First-principles data

Within DFT-PBE, La3Co3Sb4 (I-43d, #220) is found to have a maximum site-projected spin moment of 1.030 μ_B.